Relaxed structures from a DFT study of Si on C's site next to a vacancy of C in SiC (P63mc)

They can include metastable forms and reference structures, such as a clean host or a free molecule. Learned potentials proposed many of the starting structures, and made any amorphous part.

A periodic cell (C198Si201, charge +2), relaxed in r2SCAN:
399
Lattice="15.3893 0 0 -7.6947 13.3275 0 0 0 20.1545" pbc="T T T"
Si 3.065 0.009 -0.001
Si 15.383 0 -0.001
Si 13.846 2.667 -0.002
Si -4.619 8.001 0
Si -1.543 8.002 -0.001
Si -6.155 10.671 -0.002
Si -3.079 10.668 0.001
Si 6.154 10.664 -0.001
Si 4.62 13.326 -0.001
C 0.002 0.005 1.891
C 6.152 0.005 1.882
C 3.107 0.058 1.891
C 7.745 2.606 1.881
C 1.508 2.682 1.887
C 10.784 2.664 1.89
C 13.845 2.67 1.89
Si 6.081 5.207 1.867
C -3.065 5.338 1.887
C -0.039 5.344 1.885
C 2.995 5.304 1.879
C 9.3 5.332 1.889
C -4.619 8.004 1.892
C -1.546 8.007 1.889
C 1.534 7.988 1.889
C 4.577 8.042 1.887
C 7.712 8.026 1.89
C -6.14 10.691 1.889
C -3.079 10.678 1.892
C -0.004 10.659 1.886
C 3.069 10.671 1.887
C 6.155 10.665 1.891
C 1.556 13.304 1.887
C 4.621 13.325 1.891
Si 9.289 1.724 2.534
Si -0.023 1.77 2.531
Si 12.319 1.769 2.527
Si -1.551 4.447 2.526
Si 10.816 4.447 2.526
Si 1.46 4.459 2.524
Si -3.08 7.114 2.523
Si -0.015 7.116 2.524
Si 3.075 7.103 2.536
Si 9.238 7.111 2.534
Si -4.615 9.78 2.525
Si -1.545 9.777 2.525
Si 1.543 9.77 2.525
Si 4.597 9.8 2.523
Si 7.708 9.802 2.525
Si -3.081 12.443 2.536
Si 0.03 12.418 2.533
Si 3.09 12.428 2.525
Si 6.157 12.438 2.525
Si -6.155 12.462 2.532
Si 6.34 1.68 2.607
Si 3.008 1.811 2.585
Si 4.311 4.165 2.618
Si 7.907 4.333 2.617
Si 6.13 7.286 2.602
C -0.005 1.776 4.42
C 6.16 1.776 4.435
C 9.242 1.765 4.423
C 12.314 1.773 4.419
C -1.543 4.442 4.419
C 1.52 4.441 4.417
C 10.782 4.44 4.421
C -3.08 7.109 4.418
C -0.004 7.108 4.418
C 3.08 7.097 4.426
C 9.231 7.104 4.428
C -4.617 9.775 4.419
C -1.54 9.775 4.418
C 1.54 9.769 4.417
C 4.613 9.775 4.419
C 7.698 9.777 4.419
C -6.155 12.442 4.42
C -3.08 12.44 4.423
C 0.002 12.435 4.42
C 3.08 12.435 4.419
C 6.157 12.438 4.418
C 3.066 1.77 4.452
C 4.574 4.396 4.472
C 7.738 4.418 4.48
C 6.151 7.137 4.472
Si 10.783 2.665 5.05
Si 13.846 2.667 5.048
Si -3.074 5.334 5.05
Si 6.159 5.325 5.029
Si -4.616 7.997 5.047
Si -1.542 7.996 5.045
Si 1.535 7.993 5.046
Si -6.155 10.661 5.047
Si -3.079 10.655 5.048
Si 0.001 10.652 5.047
Si 3.077 10.66 5.049
Si 6.155 10.661 5.046
Si 4.619 13.324 5.047
Si 7.691 13.326 5.049
Si 4.601 2.644 5.101
Si 1.517 2.672 5.062
Si 7.726 2.66 5.088
Si -0.014 5.335 5.05
Si 3.048 5.328 5.069
Si 9.26 5.335 5.076
Si 4.606 8.006 5.071
Si 7.702 8.007 5.068
Si -4.622 13.312 5.062
Si -1.54 13.3 5.063
Si 1.547 13.317 5.055
C 1.536 2.665 6.939
C 10.774 2.663 6.933
C 13.849 2.665 6.932
C -3.078 5.332 6.935
C -0.003 5.331 6.934
C 3.07 5.328 6.944
C 6.152 5.323 6.922
C -4.616 7.997 6.933
C -1.54 7.996 6.931
C 1.537 7.994 6.932
C 4.609 7.998 6.946
C 7.699 7.999 6.945
C -6.156 10.661 6.932
C -3.078 10.661 6.932
C 0 10.659 6.931
C 3.077 10.659 6.933
C 6.155 10.66 6.931
C -7.695 13.326 6.932
C -4.617 13.323 6.94
C -1.538 13.323 6.938
C 1.54 13.323 6.936
C 4.617 13.325 6.931
C 4.62 2.649 6.96
C 7.697 2.653 6.953
C 9.242 5.333 6.95
Si 1.535 0.885 7.569
Si 4.616 0.875 7.582
Si 7.699 0.878 7.577
Si 10.775 0.886 7.566
Si 13.849 0.887 7.565
Si -0.006 3.556 7.569
Si 3.073 3.551 7.575
Si 6.158 3.552 7.574
Si 9.241 3.553 7.574
Si 12.312 3.555 7.566
Si -1.541 6.221 7.566
Si 1.532 6.221 7.571
Si 4.615 6.218 7.565
Si 7.695 6.219 7.565
Si 10.778 6.223 7.574
Si -3.078 8.883 7.565
Si -0.002 8.882 7.564
Si 3.072 8.885 7.571
Si 6.155 8.886 7.569
Si 9.237 8.886 7.571
Si -4.618 11.544 7.569
Si -1.538 11.541 7.568
Si 1.54 11.545 7.567
Si 4.616 11.548 7.564
Si 7.694 11.548 7.564
C 1.539 0.887 9.458
C 4.617 0.882 9.466
C 7.695 0.883 9.463
C 10.773 0.887 9.457
C 13.85 0.888 9.457
C -0.002 3.554 9.458
C 3.077 3.551 9.461
C 6.157 3.552 9.461
C 9.235 3.552 9.461
C 12.312 3.554 9.457
C -1.54 6.22 9.458
C 1.536 6.22 9.46
C 4.616 6.217 9.456
C 7.693 6.218 9.456
C 10.775 6.221 9.462
C -3.078 8.885 9.457
C -0.001 8.884 9.457
C 3.074 8.885 9.461
C 6.155 8.885 9.459
C 9.235 8.885 9.46
C -4.617 11.548 9.459
C -1.539 11.548 9.458
C 1.538 11.548 9.457
C 4.616 11.549 9.456
C 7.695 11.55 9.456
Si 1.536 2.664 10.08
Si 4.617 2.662 10.081
Si 7.697 2.663 10.081
Si 10.775 2.664 10.08
Si 13.849 2.665 10.08
Si -3.077 5.332 10.082
Si -0.003 5.332 10.081
Si 3.076 5.331 10.079
Si 6.156 5.331 10.079
Si 9.235 5.332 10.079
Si -4.615 7.998 10.083
Si -1.54 7.997 10.081
Si 1.536 7.997 10.082
Si 4.615 7.997 10.078
Si 7.695 7.997 10.078
Si -6.156 10.661 10.081
Si -3.078 10.66 10.082
Si 0 10.659 10.081
Si 3.077 10.661 10.081
Si 6.155 10.662 10.079
Si -4.619 13.323 10.083
Si -1.538 13.322 10.085
Si 1.541 13.323 10.081
Si 4.617 13.326 10.08
Si 7.693 13.326 10.08
C -0.001 0 11.968
C 12.312 0 11.967
C -1.54 2.665 11.968
C 1.536 2.665 11.966
C 4.616 2.664 11.967
C 7.696 2.664 11.966
C 10.775 2.665 11.966
C -3.077 5.332 11.968
C -0.002 5.332 11.967
C 3.076 5.331 11.965
C 6.156 5.331 11.964
C 9.235 5.332 11.965
C -4.616 7.998 11.969
C -1.54 7.997 11.969
C 1.537 7.997 11.968
C 4.616 7.997 11.965
C 7.695 7.998 11.965
C -6.155 10.663 11.968
C -3.078 10.662 11.969
C 0 10.661 11.968
C 3.077 10.663 11.967
C 6.156 10.664 11.965
C -4.618 13.325 11.969
C -1.538 13.325 11.97
C 1.54 13.325 11.967
Si -0.003 1.776 12.594
Si 3.074 1.775 12.589
Si 6.157 1.775 12.589
Si 9.238 1.775 12.59
Si 12.312 1.776 12.596
Si -1.54 4.442 12.596
Si 1.535 4.442 12.589
Si 4.616 4.444 12.586
Si 7.696 4.443 12.588
Si 10.775 4.442 12.592
Si -3.078 7.109 12.597
Si -0.002 7.109 12.596
Si 3.076 7.11 12.59
Si 6.156 7.111 12.588
Si 9.235 7.11 12.593
Si -4.617 9.774 12.597
Si -1.539 9.773 12.597
Si 1.539 9.774 12.596
Si 4.617 9.776 12.591
Si 7.694 9.776 12.592
Si -6.158 12.438 12.596
Si -3.079 12.437 12.595
Si 0.002 12.437 12.595
Si 3.08 12.438 12.596
Si 6.155 12.439 12.596
C -0.003 1.777 14.492
C 3.072 1.776 14.485
C 6.157 1.776 14.486
C 9.24 1.774 14.483
C 12.313 1.777 14.492
C -1.54 4.443 14.492
C 1.533 4.442 14.484
C 4.615 4.444 14.482
C 7.697 4.443 14.482
C 10.776 4.441 14.486
C -3.078 7.109 14.493
C -0.002 7.109 14.492
C 3.076 7.111 14.485
C 6.156 7.113 14.482
C 9.235 7.11 14.487
C -4.617 9.776 14.494
C -1.54 9.775 14.494
C 1.539 9.775 14.492
C 4.617 9.78 14.485
C 7.695 9.78 14.487
C -6.158 12.44 14.493
C -3.079 12.44 14.492
C 0.002 12.439 14.492
C 3.08 12.44 14.491
C 6.156 12.441 14.492
Si 9.238 -0.001 15.108
Si 12.312 0.001 15.113
Si 15.387 0.001 15.112
Si -1.541 2.667 15.112
Si 1.533 2.666 15.1
Si 4.611 2.664 15.08
Si 7.705 2.663 15.086
Si 10.776 2.666 15.108
Si -3.078 5.332 15.111
Si -0.004 5.333 15.109
Si 3.069 5.333 15.088
Si 6.157 5.337 15.088
Si 9.241 5.331 15.097
Si -4.617 7.998 15.112
Si -1.541 7.998 15.113
Si 1.537 7.999 15.109
Si 4.616 8.006 15.095
Si 7.696 8.005 15.098
Si -6.156 10.664 15.112
Si -3.079 10.662 15.113
Si 0 10.661 15.112
Si 3.079 10.664 15.11
Si 6.156 10.665 15.11
Si -4.62 13.326 15.102
Si -1.537 13.325 15.101
C -0.001 0.002 17.005
C 3.074 0.001 17.001
C 6.16 -0.001 16.999
C 9.238 -0.001 17
C 12.313 0.001 17.005
C -1.54 2.667 17.005
C 1.532 2.666 17
C 4.609 2.662 16.981
C 7.712 2.658 16.976
C 10.776 2.665 17.002
C -3.078 5.333 17.002
C -0.005 5.333 17.001
C 3.064 5.332 16.979
C 6.156 5.339 16.986
C 9.245 5.329 16.984
C -4.617 8 17.004
C -1.541 8 17.005
C 1.537 7.999 17.001
C 4.614 8.011 16.98
C 7.696 8.011 16.984
C -6.155 10.667 17.005
C -3.079 10.666 17.007
C 0 10.663 17.004
C 3.078 10.665 17.001
C 6.156 10.666 17.002
Si 6.175 3.541 17.535
Si 1.533 0.889 17.628
Si 4.617 0.872 17.584
Si 7.705 0.884 17.618
Si 10.777 0.889 17.63
Si 13.849 0.89 17.633
Si -0.008 3.56 17.629
Si 3.061 3.565 17.579
Si 9.243 3.558 17.618
Si 12.312 3.557 17.631
Si -1.543 6.224 17.63
Si 1.528 6.225 17.625
Si 4.591 6.241 17.576
Si 7.723 6.24 17.582
Si 10.777 6.224 17.628
Si -3.079 8.887 17.634
Si -0.002 8.886 17.632
Si 3.075 8.891 17.626
Si 6.155 8.889 17.623
Si 9.235 8.891 17.63
Si -1.538 11.546 17.63
Si 1.541 11.549 17.629
Si -4.618 11.55 17.633
Si 4.617 11.552 17.632
Si 7.693 11.552 17.633
C 6.182 3.521 19.438
C 1.537 0.894 19.53
C 4.622 0.88 19.527
C 7.705 0.883 19.522
C 10.776 0.889 19.53
C 13.851 0.891 19.532
C -0.001 3.559 19.53
C 3.069 3.559 19.525
C 9.236 3.555 19.525
C 12.312 3.558 19.53
C -1.543 6.226 19.526
C 1.531 6.219 19.525
C 4.575 6.242 19.455
C 7.731 6.242 19.465
C 10.774 6.223 19.528
C -3.081 8.893 19.533
C -0.002 8.886 19.53
C 3.073 8.889 19.525
C 6.154 8.886 19.525
C 9.234 8.895 19.531
C 1.539 11.549 19.526
C -4.614 11.566 19.535
C -1.538 11.556 19.532
C 4.617 11.551 19.531
C 7.694 11.554 19.532
Si 4.626 2.671 19.815
Si 6.154 5.351 19.871
Si 7.72 2.649 20.13
Si 10.78 2.664 20.15
Si 3.068 5.347 20.14
Si 9.241 5.333 20.146
Si 4.611 8.008 20.143
Si 7.694 8.006 20.146
Si 0.003 10.66 20.148
Si -1.516 13.324 20.139
Si 1.553 13.317 20.148
Si 1.518 2.659 20.151
Si -3.077 5.336 20.151
Si -0.013 5.338 20.151
Si 1.537 7.999 20.151
Si 3.078 10.663 20.151

A periodic cell (C198Si201, charge +1, net moment 1 μB), relaxed in r2SCAN:
399
Lattice="15.3893 0 0 -7.6947 13.3275 0 0 0 20.1545" pbc="T T T"
Si 0.001 0.002 0.001
Si 3.081 0.017 0.002
Si -1.535 2.667 0
Si 1.537 2.662 0.008
Si 3.076 5.33 0.001
Si -4.62 8.001 0
Si -1.543 8.001 -0.002
Si 1.54 7.992 -0.001
Si -6.153 10.673 0
Si -3.078 10.667 -0.001
Si 6.156 10.663 0
Si 4.623 13.326 -0.001
C 0.001 0.008 1.893
C 3.113 0.089 1.897
C 7.767 2.603 1.866
C 1.488 2.688 1.894
C 10.786 2.662 1.888
C 13.84 2.672 1.891
Si 6.033 5.172 1.884
C -3.072 5.339 1.886
C -0.051 5.35 1.887
C 2.976 5.325 1.892
C 9.292 5.332 1.886
C -4.623 8.006 1.892
C -1.552 8.011 1.889
C 1.528 7.994 1.891
C 4.574 8.041 1.89
C 7.704 8.021 1.891
C -6.14 10.698 1.891
C -3.083 10.682 1.89
C -0.002 10.658 1.885
C 3.069 10.67 1.887
C 6.154 10.666 1.892
C -1.53 13.313 1.871
C 1.558 13.301 1.883
C 4.622 13.325 1.891
Si 6.266 1.724 2.495
Si 9.282 1.725 2.522
Si -0.026 1.776 2.53
Si 12.316 1.771 2.524
Si -1.558 4.449 2.525
Si 10.808 4.446 2.522
Si 1.448 4.465 2.525
Si -3.084 7.116 2.522
Si -0.02 7.121 2.523
Si 3.065 7.107 2.539
Si 9.233 7.109 2.531
Si -4.617 9.785 2.522
Si -1.547 9.783 2.521
Si 1.539 9.772 2.522
Si 4.596 9.798 2.522
Si 7.707 9.802 2.524
Si 0.022 12.424 2.522
Si 3.088 12.429 2.522
Si 6.159 12.439 2.524
Si -6.145 12.479 2.53
Si -3.08 12.457 2.526
Si 3.024 1.879 2.601
Si 7.89 4.33 2.601
Si 6.121 7.265 2.598
Si 4.244 4.148 2.657
C -0.013 1.779 4.423
C 6.134 1.793 4.384
C 9.235 1.767 4.415
C 12.308 1.775 4.418
C -1.549 4.444 4.42
C 1.514 4.446 4.423
C 10.776 4.442 4.419
C -3.084 7.111 4.418
C -0.009 7.112 4.419
C 3.072 7.106 4.431
C 9.227 7.106 4.426
C -4.62 9.777 4.417
C -1.544 9.779 4.416
C 1.535 9.775 4.417
C 4.61 9.778 4.42
C 7.695 9.779 4.419
C -6.158 12.445 4.421
C -3.086 12.445 4.417
C -0.003 12.442 4.413
C 3.077 12.437 4.417
C 6.154 12.44 4.418
C 3.051 1.771 4.472
C 4.561 4.416 4.498
C 7.73 4.423 4.472
C 6.147 7.141 4.473
Si 15.383 0.002 5.047
Si 10.773 2.665 5.044
Si 13.84 2.668 5.047
Si -3.081 5.335 5.047
Si 6.15 5.328 5.031
Si -1.547 8.001 5.043
Si 1.53 7.999 5.046
Si 10.768 8 5.044
Si -6.158 10.665 5.044
Si -3.083 10.663 5.042
Si -0.005 10.661 5.042
Si 3.073 10.663 5.046
Si 6.152 10.664 5.044
Si -1.548 13.322 5.034
Si 1.541 13.321 5.046
Si 4.615 13.326 5.044
Si 1.511 2.673 5.066
Si 4.593 2.651 5.095
Si 7.704 2.658 5.058
Si -0.019 5.338 5.051
Si 3.041 5.337 5.08
Si 9.251 5.334 5.07
Si 4.602 8.009 5.07
Si 7.697 8.009 5.065
Si -4.628 13.319 5.061
C 6.152 0.004 6.922
C 12.309 0 6.93
C 15.386 0.001 6.933
C 1.529 2.669 6.945
C 7.688 2.654 6.937
C 10.769 2.665 6.93
C 13.844 2.667 6.933
C -0.009 5.335 6.937
C 6.15 5.327 6.926
C 9.237 5.335 6.947
C 12.307 5.334 6.934
C -4.62 7.999 6.932
C -1.544 8 6.93
C 1.532 7.999 6.934
C 4.606 8.001 6.948
C 7.696 8.001 6.945
C -3.082 10.664 6.929
C -0.004 10.664 6.928
C 3.073 10.662 6.933
C 6.152 10.662 6.931
C 9.231 10.664 6.932
C -4.62 13.324 6.942
C 1.536 13.325 6.931
C 4.615 2.653 6.961
C 3.061 5.335 6.955
Si 1.533 0.888 7.569
Si 4.614 0.879 7.577
Si 7.693 0.882 7.566
Si 10.771 0.887 7.562
Si 13.846 0.889 7.564
Si -0.01 3.559 7.571
Si 3.069 3.554 7.576
Si 6.154 3.553 7.57
Si 9.232 3.553 7.564
Si 12.307 3.556 7.564
Si -1.546 6.224 7.566
Si 1.526 6.225 7.575
Si 4.611 6.22 7.567
Si 7.691 6.22 7.564
Si 10.773 6.225 7.571
Si -3.081 8.887 7.562
Si -0.006 8.887 7.563
Si 3.069 8.887 7.571
Si 6.152 8.887 7.568
Si 9.234 8.888 7.568
Si -4.621 11.548 7.567
Si -1.542 11.55 7.558
Si 1.536 11.549 7.563
Si 4.613 11.55 7.563
Si 7.691 11.551 7.563
C 1.537 0.888 9.46
C 4.616 0.883 9.464
C 7.692 0.885 9.457
C 10.771 0.888 9.454
C 13.848 0.889 9.457
C -0.005 3.556 9.461
C 3.075 3.553 9.463
C 6.155 3.554 9.459
C 9.232 3.552 9.455
C 12.309 3.555 9.456
C -1.542 6.222 9.458
C 1.532 6.222 9.464
C 4.614 6.219 9.458
C 7.692 6.22 9.456
C 10.772 6.222 9.461
C -3.08 8.887 9.456
C -0.004 8.886 9.456
C 3.072 8.886 9.461
C 6.153 8.886 9.459
C 9.233 8.887 9.46
C -4.619 11.549 9.459
C 1.536 11.55 9.455
C -1.541 11.551 9.452
C 4.614 11.55 9.456
C 7.693 11.551 9.457
Si 12.31 0 10.078
Si 15.387 0 10.081
Si 1.534 2.665 10.082
Si 4.615 2.664 10.08
Si 7.694 2.663 10.078
Si 10.772 2.665 10.077
Si 13.847 2.666 10.081
Si -3.079 5.333 10.081
Si -0.005 5.333 10.084
Si 3.074 5.332 10.081
Si 6.154 5.332 10.079
Si 9.233 5.332 10.077
Si -4.617 7.999 10.082
Si -1.542 7.998 10.08
Si 1.534 7.999 10.083
Si 4.613 7.997 10.079
Si 7.693 7.998 10.078
Si -3.079 10.662 10.079
Si -0.002 10.662 10.078
Si 3.075 10.663 10.08
Si 6.154 10.663 10.079
Si 9.232 10.662 10.081
Si -4.62 13.325 10.082
Si -1.539 13.324 10.082
Si 1.538 13.325 10.077
C -0.001 0 11.969
C 12.312 0 11.966
C -1.539 2.665 11.969
C 1.537 2.665 11.967
C 4.616 2.664 11.966
C 7.696 2.663 11.964
C 10.775 2.665 11.963
C -3.077 5.332 11.968
C -0.003 5.332 11.97
C 3.075 5.331 11.967
C 6.155 5.331 11.964
C 9.235 5.331 11.964
C -4.616 7.998 11.968
C -1.54 7.997 11.968
C 1.537 7.997 11.97
C 4.615 7.997 11.966
C 7.695 7.998 11.965
C -6.156 10.663 11.968
C -3.078 10.662 11.967
C -0.001 10.661 11.966
C 3.077 10.663 11.966
C 6.156 10.664 11.966
C -4.618 13.326 11.968
C -1.538 13.325 11.967
C 1.54 13.325 11.964
Si -0.001 1.777 12.598
Si 3.075 1.775 12.592
Si 6.157 1.775 12.59
Si 9.238 1.774 12.588
Si 12.313 1.776 12.596
Si -1.54 4.442 12.598
Si 1.536 4.442 12.594
Si 4.616 4.443 12.59
Si 7.696 4.442 12.588
Si 10.775 4.441 12.592
Si -3.078 7.109 12.597
Si -0.002 7.109 12.599
Si 3.076 7.108 12.595
Si 6.156 7.11 12.59
Si 9.235 7.109 12.593
Si -4.617 9.774 12.597
Si -1.539 9.774 12.597
Si 1.539 9.774 12.597
Si 4.617 9.776 12.593
Si 7.695 9.776 12.594
Si -6.157 12.439 12.597
Si -3.078 12.438 12.595
Si 0.002 12.437 12.594
Si 3.08 12.438 12.595
Si 6.156 12.439 12.597
C 0.002 1.777 14.496
C 3.075 1.775 14.485
C 6.16 1.774 14.483
C 9.244 1.772 14.48
C 12.316 1.776 14.491
C -1.538 4.442 14.493
C 1.536 4.44 14.488
C 4.617 4.442 14.483
C 7.698 4.441 14.481
C 10.778 4.44 14.485
C -3.077 7.108 14.493
C 0 7.108 14.494
C 3.078 7.106 14.49
C 6.157 7.111 14.483
C 9.236 7.109 14.487
C -4.616 9.775 14.493
C -1.538 9.774 14.493
C 1.541 9.772 14.492
C 4.619 9.777 14.486
C 7.696 9.778 14.488
C -6.156 12.439 14.492
C -3.077 12.439 14.491
C 0.005 12.437 14.489
C 3.082 12.438 14.49
C 6.158 12.44 14.493
Si 0.002 0 15.115
Si 12.315 -0.001 15.113
Si -1.537 2.666 15.115
Si 1.541 2.666 15.112
Si 4.615 2.661 15.089
Si 7.708 2.66 15.088
Si 10.779 2.664 15.107
Si -3.076 5.331 15.112
Si -0.001 5.331 15.113
Si 3.074 5.326 15.101
Si 6.158 5.334 15.094
Si 9.241 5.329 15.098
Si -4.616 7.997 15.113
Si -1.539 7.997 15.114
Si 1.539 7.995 15.112
Si 4.618 8.002 15.1
Si 7.697 8.003 15.101
Si -6.154 10.663 15.114
Si -3.077 10.662 15.114
Si 0.003 10.66 15.112
Si 3.081 10.662 15.111
Si 6.158 10.664 15.112
Si -4.617 13.326 15.107
Si -1.534 13.324 15.103
Si 1.545 13.325 15.107
C 0.004 0.001 17.007
C 3.078 0 17
C 12.317 -0.001 17.004
C -1.533 2.666 17.006
C 1.545 2.666 17.011
C 4.618 2.656 16.977
C 7.718 2.654 16.97
C 10.782 2.663 16.998
C -3.075 5.331 17.002
C -0.001 5.331 17.004
C 3.071 5.321 16.991
C 6.159 5.333 16.986
C 9.246 5.328 16.983
C -4.616 7.999 17.003
C -1.539 7.998 17.004
C 1.541 7.993 17.003
C 4.617 8.006 16.983
C 7.698 8.008 16.986
C -6.153 10.666 17.007
C -3.077 10.664 17.005
C 0.004 10.659 17.001
C 3.082 10.661 17.001
C 6.159 10.663 17.003
C -1.53 13.322 16.994
C 1.548 13.323 16.998
Si 6.176 3.53 17.55
Si 1.541 0.889 17.635
Si 4.624 0.875 17.6
Si 7.707 0.881 17.616
Si 10.78 0.887 17.63
Si 13.854 0.889 17.635
Si 3.09 3.548 17.621
Si 0.002 3.556 17.635
Si 9.246 3.555 17.615
Si 12.317 3.555 17.631
Si -1.54 6.222 17.631
Si 1.536 6.217 17.631
Si 4.595 6.233 17.586
Si 7.72 6.233 17.587
Si 10.778 6.222 17.629
Si -3.078 8.887 17.634
Si 0.002 8.882 17.632
Si 3.078 8.886 17.629
Si 6.157 8.886 17.626
Si 9.236 8.89 17.633
Si -1.534 11.544 17.627
Si 1.544 11.547 17.628
Si 4.62 11.55 17.633
Si -4.615 11.554 17.636
Si 7.696 11.552 17.635
C 6.201 3.514 19.426
C 1.543 0.893 19.534
C 4.634 0.863 19.508
C 7.71 0.878 19.517
C 10.78 0.887 19.528
C 13.855 0.891 19.533
C 0.008 3.558 19.533
C 9.252 3.555 19.516
C 12.32 3.557 19.529
C -1.542 6.225 19.526
C 1.537 6.211 19.529
C 4.58 6.236 19.463
C 7.728 6.238 19.471
C 10.775 6.223 19.527
C -3.081 8.891 19.532
C 0.001 8.88 19.53
C 3.075 8.885 19.527
C 6.154 8.884 19.527
C 9.233 8.894 19.533
C -1.532 11.542 19.524
C 1.542 11.545 19.524
C 4.619 11.55 19.531
C -4.613 11.566 19.538
C 7.695 11.554 19.533
C 3.111 3.536 19.565
Si 6.157 5.33 19.886
Si 4.694 2.633 20.02
Si 7.732 2.653 20.121
Si 10.787 2.664 20.149
Si 9.242 5.33 20.144
Si 4.613 8 20.147
Si 7.693 8.001 20.148
Si 0.006 10.655 20.148
Si -1.518 13.311 20.131
Si 1.554 13.316 20.146
Si -3.076 5.335 20.151
Si -0.01 5.337 20.152
Si 3.079 10.661 20.151
